DFT results

Ti$_{5}$Rh$_{3}$ in P4/mmm; r²SCAN+rVV10 (remark: doubtful: it includes the strain energy of another functional's geometry); ΔH$_{f}$ -0.7 eV/atom
Hf2CrPd in Fm-3m; PBEsol; ΔH$_{f}$ -0.2 eV/atom
KFe$_{2}$IO$_{6}$ in R3; r²SCAN+rVV10; ΔH$_{f}$ -1.3 eV/atom
FeCo$_{2}$Pb in Fm-3m; PBEsol; ΔH$_{f}$ 0.3 eV/atom
WCo2Ni in P4/mmm; r2SCAN; ΔH$_{f}$ 0.1 eV/atom
LaPbSbO$_{6}$ in P312; BLYP; ΔH$_{f}$ -1.8 eV/atom
ZrAg$_{5}$Ga in P4/mmm; r2SCAN; ΔH$_{f}$ 0.2 eV/atom
InAl3AsSb3 in R3m; HSE06 (remark: doubtful: it includes the strain energy of another functional's geometry); ΔH$_{f}$ -0.3 eV/atom
PbZn$_{5}$S$_{4}$Te$_{2}$ in Cm; PET-MAD-S 1.6 (machine-learned potential); ΔH$_{f}$ -0.7 eV/atom
K$_{2}$HgSiS$_{3}$Se in Cm; r2SCAN; ΔH$_{f}$ -0.9 eV/atom
Pb$_{4}$ZnS$_{4}$Se in R3m; r²SCAN+rVV10; ΔH$_{f}$ -0.7 eV/atom
CuTaO$_{3}$ in C2/m; r²SCAN+D3(BJ); ΔH$_{f}$ -2.3 eV/atom
MgHfAg2 in Fm-3m; SCAN+rVV10; ΔH$_{f}$ -0.1 eV/atom
CaCr$_{2}$As$_{2}$ in P-3m1; PET-OMat-S (machine-learned potential) (remark: not the ground state); ΔH$_{f}$ -0.3 eV/atom
VGe$_{2}$ in I4/mmm; PBEsol; ΔH$_{f}$ -0.2 eV/atom
MgHgZn$_{2}$Se$_{4}$ in R3m; PET-OMat-S (machine-learned potential); ΔH$_{f}$ -0.7 eV/atom
BaZrAsPO$_{8}$ in Cm; HSE06; ΔH$_{f}$ -2.6 eV/atom
Co$_{2}$AgSn$_{4}$ in R-3m; r²SCAN+rVV10; ΔH$_{f}$ 0.0 eV/atom
beta-Cu2HgI4 in I-42m; r2SCAN; ΔH$_{f}$ -0.4 eV/atom
MgGeS$_{3}$ in R-3; MACE-MPA-0 (machine-learned potential); ΔH$_{f}$ -0.6 eV/atom
Y$_{4}$RuZn$_{3}$ in P4/mmm; r²SCAN+rVV10; ΔH$_{f}$ -0.4 eV/atom
Cd$_{2}$HgZnS$_{4}$ in P3m1; HSE06; ΔH$_{f}$ -0.7 eV/atom
LaRhNiGa$_{2}$ in I-4m2; rSCAN; ΔH$_{f}$ -0.7 eV/atom
In$_{3}$Ga$_{3}$S$_{3}$Te$_{2}$Se in P31m; rVV10; ΔH$_{f}$ -0.4 eV/atom
Cu$_{2}$Al$_{3}$ in P-3m1; optPBE-vdW; ΔH$_{f}$ -0.2 eV/atom
NiMgGe in P4/nmm; r²SCAN+rVV10 (remark: doubtful: it includes the strain energy of another functional's geometry); ΔH$_{f}$ -0.4 eV/atom
AgCu$_{4}$In in F-43m; PBEsol; ΔH$_{f}$ 0.0 eV/atom
In$_{2}$Ga$_{2}$P$_{3}$Sb in Cmm2; r2SCAN; ΔH$_{f}$ -0.3 eV/atom
Ga$_{2}$Al$_{2}$In$_{3}$P$_{7}$ in Imm2; LDA (remark: doubtful: it includes the strain energy of another functional's geometry); ΔH$_{f}$ -0.4 eV/atom
Ba$_{4}$YLu$_{3}$O$_{10}$ in C2; r2SCAN; ΔH$_{f}$ -3.4 eV/atom
BaTiS$_{3}$ in Cmmm; r²SCAN+SOC; ΔH$_{f}$ -1.9 eV/atom
VHfTaC$_{3}$ in Imm2; r²SCAN+SOC; ΔH$_{f}$ -0.8 eV/atom